Calculated properties

| formula | case | method | combined contribution of all nitrogen atoms to the net spin magnetisation [electrons] | combined contribution of all silicon atoms to the net spin magnetisation [electrons] | combined contribution of all tantalum atoms to the net spin magnetisation [electrons] |
|---|---|---|---|---|---|
| beta-Si3N4 | point defect Ta(i), charge +3, spin 1, about S6 symmetry | HSE06 | 0.30 | 0.15 | 1.55 |